Calculated properties

monoclinic HfO2 (P21/c), Hg on Hf's site, net spin 0 μB at charge 0 and 1 μB at charge -1 by r2SCAN meta-GGA (remark: a lower electronic state was found; such values missed their lab check) -> Franck–Condon relaxation energy in charge state 0 after a vertical transition from charge state -1 0.44 eV, Franck–Condon relaxation energy in charge state -1 after a vertical transition from charge state 0 4.11 eV